Calculated properties

According to r2SCAN+D4, a sheet of BSe (P-3m1) (2 layers) has a cleaving energy of 0.22 J m-2.

At the vdW-DF-cx level, a 2D sheet of trigonal PtLaI (P$\bar{3}$m1) (1L nanosheet) shows a cleaving energy of 0.27 J m-2.

According to vdW-DF2, a 2D sheet of monoclinic SnGeBi$_{4}$Se$_{8}$ (Cm) (1L nanosheet) has a cleaving energy of 0.30 J m-2.

At the rVV10 level, a sheet of TaWS3Te (Cm) (2 layers) shows a cleaving energy of 0.50 J m-2.

According to r2SCAN+D3(BJ), a sheet of NbOBr2 (C2) (2 layers) has a cleaving energy of 0.25 J m-2.

According to MACE-MPA-0+D3(BJ) (machine-learned potential), a 2D sheet of rhombohedral BiSbSeTe$_{2}$ (R$\bar{3}$m) (3-layer slab) has a cleaving energy of 0.44 J m-2.

According to r2SCAN+D4, a 2D sheet of triclinic Bi$_{2}$BaF$_{12}$ (P$\bar{1}$) (2-layer slab) has a cleaving energy of 0.26 J m-2.

According to rVV10, a 2D sheet of rhombohedral CaI$_{2}$ (R$\bar{3}$m) (1L nanosheet) has a cleaving energy of 0.22 J m-2.

At the r2SCAN+D3(BJ)+SOC level, a 2D sheet of monoclinic TeSe$_{2}$ (C2) (2-layer slab) shows a cleaving energy of 0.38 J m-2.

At the HSE06+D3 level, a 2D sheet of monoclinic TiHf$_{2}$S$_{5}$Se (Cm) (3-layer slab) shows a cleaving energy of 0.27 J m-2.

According to r2SCAN+D3(BJ), a 2D sheet of monoclinic SnIrS$_{4}$ (C2/m) (4-layer slab) has a cleaving energy of 0.39 J m-2.

According to rVV10, a 2D sheet of monoclinic Mn$_{2}$TaS$_{6}$ (C2/m) (1L nanosheet) has a cleaving energy of 0.44 J m-2.

According to HSE06+D3, a 2D sheet of rhombohedral HfS$_{2}$ (R$\bar{3}$m) (1L nanosheet) has a cleaving energy of 0.23 J m-2.

According to LDA, a 2D sheet of rhombohedral Bi$_{3}$Se$_{4}$ (R$\bar{3}$m) (1L nanosheet) has a cleaving energy of 0.28 J m-2.

According to rVV10, a sheet of Hf2TaS4Se2 (C2/m) (2 layers) has a cleaving energy of 0.41 J m-2.

At the r2SCAN+D3(BJ) level, a 2D sheet of tetragonal SnPd$_{5}$Te$_{2}$ (I4/mmm) (1L nanosheet) shows a cleaving energy of 0.66 J m-2.